TASK predicts that N replacing O near the interface between an Al2O3 overlayer and GaN(0001) (4.6 Å deep in a-Al2O3 on N-face GaN (000-1), interface 2, 3 Al neighbours) (remark: one site in one model; the same calculation in HSE06 missed its lab check) has an ε(+1/0) − E_VBM, GaN of 0.64 eV and an ε(0/-1) − E_VBM, GaN of 1.09 eV.